Calculated properties

Crystal; Space group; Functional; Remark; Result
rhombohedral Mg₃Al₂O₆; R3m; AK13; -; harmonic mean of the directional hole effective masses 3.660 m0
tetragonal Zr₄Ti₄SiGe₃; I4mm; vdW-DF-cx; doubtful: it includes the strain energy of another functional's geometry; formation energy referenced to the P4/nmm phases of ZrTiSi and ZrTiGe -0.009 meV/atom